Computed values

Task: estimate the r2SCAN+rVV10 result for the reaction SiHCl3(g) + H* → SiHCl2* + HCl(g) (exchange with a surface group; the two bonds swap partners) at a surface Si atom that is rebonded to a step on H-covered Si(001)-2×1 with rebonded SB steps (cell cross-section 4.73 nm² parallel to the surface) (remark: not checked against measurements).
Answer: adsorption energy before reaction, E(adsorbed) − E(separated) -0.33 eV, energy change on going from the separated reactants to the separated products 0.54 eV, ΔE_rxn from the separated reactants to the adsorbed products, prior to desorption 0.34 eV and ΔE_des of the gaseous product 0.20 eV